formula & space group & theory & plasma energy ħω_p calculated with r2SCAN, including any SOC shift [eV] \\
\hline
Hf3SiN & Cmcm & the bands' velocities (r2SCAN, with PBEsol's spin-orbit correction) & 3.40 \\